Calculated properties

(101) surface of α-cristobalite SiO2 with a single-silanol density of 4.9 nm⁻², N atom (in C9H17N2O3Zr; bonded to 2 C and Zr; accepting an H bond from O; one of 2 alike) of the adsorbed product of the step O-Zr(C5H5)(NMe2)2* + O3 → O-Zr(C5H5)(NMe2)(NMeCH2-OOOH)* (earlier: ZrCp(NMe2)3 binds at O-H and loses NMe2 as HNMe2), adsorbed at an areal density of 0.61/nm²
functional: r²SCAN ΔSCF on r²SCAN+rVV10 geometries
remark: its lab check passed, but had no case like this; the product may have lower forms
N 1s XPS binding energy referred to the vacuum level of the surface before adsorption and calibrated to a single measured peak: 403.70 eV

β-Si3N4(0001) surface with 6.0 NH2 and 6.0 NH groups per nm², surface N atom (bonded to H and Si, and to Si of the adsorbate; accepting an H bond from N, donating an H bond to N; level with the adsorbate-free surface's top heavy atom) beside the adsorbed product of the step N-SiH(NMe2)2* + NH3 → N-SiH(NH2)(NMe2)* + HNMe2 (earlier: SiH(NMe2)3 binds at N-H and loses NMe2 as HNMe2), adsorbed at an areal density of 0.67/nm²
functional: PBEsol ΔSCF on r²SCAN+rVV10 geometries
remark: its lab check passed, but had no case like this; the product may have lower forms
N 1s XPS binding energy referred to the vacuum level of the surface before adsorption and calibrated to a single measured peak: 401.23 eV
N 1s binding energy shift relative to the substrate peak: 0.68 eV